An interstitial H atom in HgCd2F6 (P3112, trigonal) was studied in a hydrogen-like model (on r2SCAN+rVV10's band mass) (remark: a hydrogen-like estimate), where its HSE06 donor ionisation energy of interstitial hydrogen (level below EC) equals 0.08 eV and its HSE06-calculated depth ΔE of the deepest defect level from the closer of Ec and Ev equals 0.08 eV. Within the study of a defect in HSE06 (with r2SCAN+rVV10's lattice and size correction), an interstitial H atom in molybdite (MoO3) is found to have a HSE06 donor ionisation energy of interstitial hydrogen (level below EC) of 1.06 eV, a HSE06 defect acceptor level above the VBM of 3.29 eV, a HSE06-calculated depth ΔE of the deepest defect level from the closer of Ec and Ev of 1.06 eV and a H⁺ interstitial formation energy at the valence band edge with respect to gas-phase H2 (HSE06 hybrid functional) of -2.25 eV.